First-principles data

reaction Ru(PhEt)(chd)* → Ru(chd)* + PhEt* on Ru(10-15) precovered with 5.9 CO per nm², 1.69 nm² cell, PhEt: ethylbenzene, chd: 1,3-cyclohexadiene by rev-vdW-DF2 (remark: this method missed its lab check on clean surfaces' barriers; the clean surface's value is doubtful) -> change in transition-state energy from the clean surface, with both energies relative to the gas 0.94 eV